{"compound": "MgRu16Zn2Si", "space_group": "C2/m", "system": "(001) surface, slab: large", "method": "r²SCAN", "r²SCAN adsorption energy of C [eV]": 3.01, "r²SCAN adsorption energy of O [eV]": -0.94, "E_ads(C) − E_ads(O) (r2SCAN) [eV]": 3.94}
{"compound": "CuMgVO4", "space_group": "Cmcm", "system": "(010) surface, sites: 1", "method": "RPA, on RPBE's structures", "adsorption energy of CO in the random phase approximation [eV]": -0.29}
{"compound": "Cs8Fe8SnGe15O48", "space_group": "P1", "method": "r2SCAN+U", "remark": "the magnetic order is undecided", "net magnetic moment μ [μB per atom]": 0.00}
{"compound": "Ga2RhV", "space_group": "P4/nmm, no. 129", "method": "r²SCAN", "largest local moment [Bohr magnetons]": 1.13, "net magnetization [T]": 0.00, "spin polarization ratio at the Fermi energy (absolute value) [%]": 0.00, "magnetic energy difference ΔE = E_other − E_FM (lowest-energy other order) [meV per magnetic atom]": -11}